First-principles data

1. slab model of the tetragonal Hf0.5Zr0.5O2 (001) surface (P42/nmc, free-standing, 6 cation layers), indices based on a 3.6 × 3.6 × 5.2 Å unit cell, layered Hf/Zr ordering, 2 adsorbed H2O per face, 26 Å² surface cell: r²SCAN+rVV10 (remark: this method missed its lab check; the bare film is only metastable; it may have no barrier to the lower form; only metastable) ΔE_ads per H2O vs. the bare slab (exothermic if negative) -1.450 eV
2. a free-standing (101) film of 8 cation layers cut from polar orthorhombic (Pca21) HfO2, polar axis c, 1×2 cell, with 1 × (F⁻ added on the positive face and O replaced by F on the negative face) per 73 Å² cell: LDA on r²SCAN+rVV10 geometries (remark: not checked against measurements; includes the effect of the field from its faces' net charge; the bare film is only metastable) ΔE per added surface charge pair vs. the bare slab (HF consumed, H2O released, ΔE < 0 is favorable) -4.714 eV
3. freestanding ZrO2 membrane with (100) faces and 6 cation layers, derived from the polar oIII polymorph (Pca2_1), polar axis: c, substitution: 3 O → 2 N, substitutions per face per cell: 1, cell area: 26 Å²: one-shot HSE06 on r²SCAN+rVV10 orbitals and geometries (remark: not checked against measurements; the bare film is only metastable) energy to replace 3 O of the bare film with 2 N, using NH3 and producing H2O (negative if favored) 4.878 eV, ionization energy shift with respect to the bare film (referenced to the bulk band edge, average of both faces) 0.22 eV